| Compound | Space group | System | Method | Remark | Threshold energy hν for an absorption coefficient of 1 per micron [eV] |
|---|---|---|---|---|---|
| silicon sesquioxide (Si2O3) | R-3c, #167 | gap: HSE06, wavelength: 589, thickness: 500 | r²SCAN with independent particles and HSE06's gap, where absorption reaches 1 per μm | by direct transitions alone, 0.07 eV above the indirect gap | 5.75 |
| MgBeTi2V2O8 | C2221 | gap: HSE06, wavelength: 589, thickness: 30 | r²SCAN+U with independent particles and HSE06's gap, where absorption reaches 1 per μm | - | 2.24 |
| Zn4Sn2SeS3Cl8 | Pm | - | r²SCAN+rVV10 with independent particles and HSE06's gap, where absorption reaches 1 per μm | by direct transitions alone, 0.62 eV above the indirect gap | 2.73 |
| CaTi2O4 | Cmcm, #63 | - | r²SCAN+U with independent particles and r²SCAN+U's gap, where absorption reaches 1 per μm | - | 1.52 |